DFT results

amorphous Si3N4 surface with 4.3 NH2 nm⁻² and 4.3 NH nm⁻², reaction [CH2O3S]H* + RuO4 → [CH2O3S]ORuO2(OH)* at a full inhibitor layer of methanesulfonic acid (bound by MeSO3H + NH2* → CH3SO3* + NH3; 3.4 per nm²), A = 1.16 nm² per cell; HSE06-D3(BJ)//r2SCAN+rVV10 (remark: not checked against measurements; an unconfirmed saddle; its edge-sharing tetrahedra may be unusually reactive; one patch of a glass that a learned potential made; the slab has a lower form); energy of the transition state with respect to the separated reactants 1.07 eV; energy barrier with respect to the adsorbed state 1.67 eV
amorphous SiO2 with 4.1 OH per nm², reaction O-[C3H9Si]* + AlMe3 → O-AlMe2* + [C3H9Si]Me (AlMe3 = trimethylaluminium) at a full inhibitor layer of (dimethylamino)trimethylsilane (bound by SiMe3(NMe2) + H* → SiC3H9* + C2H7N; 2.8 per nm²), less one molecule per cell,, 1.45 nm² cell; r2SCAN+rVV10 (remark: not checked against measurements; one patch of a glass that a learned potential made; the slab has a lower form); energy of the transition state with respect to the separated reactants 1.11 eV; energy barrier with respect to the adsorbed state 2.07 eV; reaction energy with the products still adsorbed, referenced to the separated reactants -1.29 eV; net reaction energy with reactants and products at infinite separation -0.93 eV
Ru (0001), bare, reaction Hf(OtBu)4 → C16H35HfO4* + H* (by C-H scission; Hf(OtBu)4 = tetrakis(tert-butoxo)hafnium) at a full inhibitor layer of pyridine (bound by pyridine → pyridine*; 2.5 per nm²), A = 1.57 nm² per cell; optB88-vdW//r2SCAN+rVV10 (remark: not checked against measurements; the inhibitors move aside, over an unknown barrier); energy of the transition state with respect to the separated reactants 0.82 eV; energy barrier with respect to the adsorbed state 2.22 eV; shift of the transition-state energy by the inhibitor, inhibited less uninhibited surface, each at its best site 2.54 eV; reaction energy with the products still adsorbed, referenced to the separated reactants 0.15 eV